DFT results

r2SCAN run on tetragonal HfV2 [#139] finished: ε1 at 633 nm = 7.4, imaginary dielectric function ε2(633 nm) = 20
r2SCAN run on monoclinic Pd8InAl2 [#12] finished: ε1 at 633 nm = -7.7, imaginary dielectric function ε2(633 nm) = 16
r2SCAN run on ScPd9In2 [P4/mmm] finished: ε1 at 633 nm = 4.6, imaginary dielectric function ε2(633 nm) = 28
r2SCAN run on tetragonal Mg5PdCu4 [#123] finished: ε1 at 633 nm = -17, imaginary dielectric function ε2(633 nm) = 15